{"compound": "indium gallium oxide (amorphous, 3 In per 1 Ga)", "system": "In atom (neighbours O at 2.11, 2.14, 2.27, 2.28 and 2.37 Å; H at 1.84 Å; nearest metal Ga at 3.30 Å; 1.84 Å from the defect) at interstitial H (charge -1; as H on metal; nearest metals In at 1.8 Å, In at 2.1 Å, In at 2.8 Å, In at 2.9 Å and In at 3.5 Å)", "method": "LAK ΔSCF on r2SCAN geometries", "remark": "not checked against measurements; a learned potential made the glass; usually not the lowest form at this charge; without the cell's charged background, about 0.2 eV higher per unit of positive charge", "ΔE_B(In 3d) with respect to the pristine-film In average [eV]": 0.00}
{"compound": "non-crystalline In–Ga–Zn oxide with [In]:[Ga]:[Zn] = 3:1:1", "system": "In atom (neighbours O at 2.10, 2.11, 2.20 and 2.21 Å; H at 1.82 Å; nearest metal In at 3.24 Å; 1.82 Å from the defect) at an O vacancy with one H 3.9 Å away (charge +1; as H on metal; the missing O was bonded to 1 In and 3 Zn; the metals nearest to the vacant site are Zn at 2.0 Å, Zn at 2.1 Å, Zn at 2.4 Å, In at 2.5 Å and In at 3.0 Å)", "method": "HSE06 ΔSCF on r2SCAN geometries", "remark": "not checked against measurements; a learned potential made the glass; without the cell's charged background, about 0.2 eV higher per unit of positive charge", "ΔE_B(In 3d) with respect to the pristine-film In average [eV]": 0.26}
{"compound": "indium zinc oxide (amorphous, 2 In per 1 Zn)", "system": "In atom (with a share of the trapped electrons; neighbours O at 2.12, 2.15, 2.18 and 2.20 Å; nearest metal In at 2.77 Å; 4.55 Å from the defect) at interstitial H (charge -1; as a hydroxyl; nearest metals In at 2.5 Å, Zn at 2.5 Å, In at 2.6 Å, In at 2.7 Å and In at 3.0 Å)", "method": "LAK ΔSCF on r2SCAN geometries", "remark": "not checked against measurements; a learned potential made the glass; it may ionize in a larger cell; metals trap two of the electrons, and in HSE06 such forms are almost never as stable as charge +1; without the cell's charged background, about 0.2 eV higher per unit of positive charge", "ΔE_B(In 3d) with respect to the pristine-film In average [eV]": -0.58}
{"compound": "amorphous In-Ga-Zn oxide (In:Ga:Zn = 4:1:1)", "system": "In atom (with a share of the trapped electrons; neighbours O at 2.08, 2.09, 2.15 and 2.22 Å; nearest metal In at 3.08 Å; 2.03 Å from the defect) at an O vacancy (charge 0; the missing O was bonded to 4 In; nearest metals In at 1.8 Å, In at 2.0 Å, In at 2.4 Å, In at 2.7 Å and In at 3.6 Å)", "method": "LAK ΔSCF on r2SCAN geometries", "remark": "not checked against measurements; a learned potential made the glass; it may ionize in a larger cell", "ΔE_B(In 3d) with respect to the pristine-film In average [eV]": -0.31}
{"compound": "indium gallium oxide (amorphous, 2 In per 1 Ga)", "system": "In atom (neighbours O at 2.06, 2.13, 2.14, 2.20 and 2.24 Å; nearest metal Ga at 3.05 Å; 2.21 Å from the defect) at an O vacancy (charge +2; the missing O was bonded to 1 In and 2 Ga; nearest metals Ga at 2.1 Å, In at 2.2 Å, Ga at 2.6 Å, Ga at 2.8 Å and In at 3.6 Å)", "method": "r2SCAN ΔSCF", "remark": "not checked against measurements; a learned potential made the glass; includes a lasting rearrangement of the glass; without the cell's charged background, about 0.2 eV higher per unit of positive charge", "ΔE_B(In 3d) with respect to the pristine-film In average [eV]": 0.52}
{"compound": "non-crystalline In–Ga–Zn oxide with [In]:[Ga]:[Zn] = 2:1:3", "system": "In atom (with a share of the trapped electrons; neighbours O at 2.05, 2.20, 2.39 and 2.41 Å; nearest metal In at 2.88 Å; 1.31 Å from the defect) at an O vacancy (charge 0; the missing O was bonded to 2 In and 2 Zn; nearest metals In at 1.3 Å, Zn at 2.1 Å, In at 2.4 Å, Zn at 3.1 Å and Zn at 3.1 Å)", "method": "HSE06 ΔSCF on r2SCAN geometries", "remark": "not checked against measurements; a learned potential made the glass", "ΔE_B(In 3d) with respect to the pristine-film In average [eV]": -0.33}
{"compound": "non-crystalline In–Ga–Zn oxide with [In]:[Ga]:[Zn] = 2:3:1", "system": "In atom (with a share of the trapped electrons; neighbours O at 2.18, 2.20, 2.28, 2.45 and 2.45 Å; nearest metal Ga at 2.65 Å; 4.14 Å from the defect) at interstitial H (charge -1; as a hydroxyl; nearest metals Ga at 2.4 Å, Zn at 2.6 Å, In at 2.8 Å, Ga at 3.0 Å and Ga at 3.1 Å)", "method": "HSE06 ΔSCF on r2SCAN geometries", "remark": "not checked against measurements; a learned potential made the glass; metals trap two of the electrons, and in HSE06 such forms are almost never as stable as charge +1; includes a lasting rearrangement of the glass; without the cell's charged background, about 0.2 eV higher per unit of positive charge", "ΔE_B(In 3d) with respect to the pristine-film In average [eV]": -0.12}
{"compound": "non-crystalline In–Ga–Zn oxide with [In]:[Ga]:[Zn] = 3:2:1", "system": "In atom (with a share of the trapped electrons; neighbours O at 2.17, 2.19, 2.26, 2.29 and 2.35 Å; nearest metal In at 2.95 Å; 2.68 Å from the defect) at interstitial H (charge -1; as a hydroxyl; nearest metals Ga at 2.4 Å, Ga at 2.5 Å, Zn at 2.5 Å, In at 2.7 Å and In at 2.7 Å)", "method": "LAK ΔSCF on r2SCAN geometries", "remark": "not checked against measurements; a learned potential made the glass; it may ionize in a larger cell; metals trap two of the electrons, and in HSE06 such forms are almost never as stable as charge +1; without the cell's charged background, about 0.2 eV higher per unit of positive charge", "ΔE_B(In 3d) with respect to the pristine-film In average [eV]": -0.41}